According to ωB97X-D3(BJ), the pre-reactive complex for the protonolysis reaction SiF(OH)3 + H2O → Si(OH)4 + HF in the gas phase (spin singlet) has a Si-F internuclear distance for the bond broken in going from reactants to products of 1.59 Å, a MBO(Si–F) for the bond broken during the reaction of 1.14, a H-O internuclear distance for the bond broken in going from reactants to products of 0.97 Å, a MBO(H–O) for the bond broken during the reaction of 0.98, a silicon–oxygen distance for the bond that the reaction forms of 3.43 Å and a Mayer bond index of the Si-O bond that the reaction creates of 0.03.